Calculated properties

Task: estimate the r²SCAN+rVV10 result for a loss peak (mostly the O-H stretch of weakly hydrogen-bonded OH bonded to Si; the 2nd highest in wavenumber of 3 such) in the infrared difference spectrum (after less before, reacting groups only, field normal to the surface, 20 cm-1 line width) of the step O-MoOCl3* + NH3 → O-MoOCl2(NH2)* + HCl (earlier: MoOCl4 binds at O-H and loses Cl as HCl) on α-cristobalite SiO2(101) with 4.9 single silanols per nm² (1.6 nm² cell) (remark: such values missed their lab check in r2SCAN+rVV10; the product may have lower forms).
Answer: ν̃_harm 3751 cm^-1

Task: estimate the GGA-PBEsol result for the band of the bend of OH bonded to Si (mixed with the Si-O stretch of OH bonded to Si; motion of the slab's own bonds; 5 modes per cell) at the reacting site after the step O-H* + HfCl4 → O-HfCl3* + HCl on OH-terminated Si(111) (one OH per surface Si atom) (supercell cross-section 1.2 nm²) (remark: an idealized termination; the product may have lower forms).
Answer: harmonic band position averaged over modes with intensities as weights 887 cm^-1

Task: estimate the r²SCAN+rVV10 result for the band of the symmetric N-H stretch of NH2 bonded to Si (one mode per cell) at the reacting site after the step N-H* + Hf(NMe2)4 → N-Hf(NMe2)3* + HNMe2 on NH₂/NH-terminated β-Si₃N₄(101̄0) (4.5 NH₂ nm⁻², 4.5 NH nm⁻²) (supercell cross-section 1.3 nm²) (remark: such values missed their lab check in r2SCAN+rVV10; the product may have lower forms).
Answer: ν̃_harm 3514 cm^-1, anharmonic frequency (Morse estimate) 3356 cm^-1 and harmonic band position after H → D exchange 2540 cm^-1

Q: What does r²SCAN+rVV10 give for a gain peak (mostly the O-H stretch of weakly hydrogen-bonded OH bonded to two Hf) in the infrared difference spectrum (after less before, reacting groups only, field normal to the surface, 20 cm-1 line width) of the step O-H* + MoO2Cl2 → O-MoO2Cl* + HCl on (001) facet of monoclinic HfO₂ hydroxylated to 7.6 bridging OH sites per nm² (supercell cross-section 1.1 nm²) (remark: such values missed their lab check in r2SCAN+rVV10; the product may have lower forms)?
A: The ν̃_harm is 3734 cm^-1.

Task: estimate the r²SCAN+rVV10 result for the band of the Ga-O stretch of O bonded to Al, Ga and In (mixed with the Al-O stretch of O bonded to Al, Ga and In; skeletal bend at In bonded to five O; one mode per cell) at the reacting site after the step O-H* + AlMe3 → O-AlMe2* + CH4 on amorphous InGaZnO₄ surface model (OH coverage = 6.9 nm⁻²) (supercell cross-section 1.2 nm²) (remark: such values missed their lab check in r2SCAN+rVV10; one small patch, and a learned potential made the glass; the product may have lower forms).
Answer: ν̃_harm 780 cm^-1 and harmonic band position after H → D exchange 786 cm^-1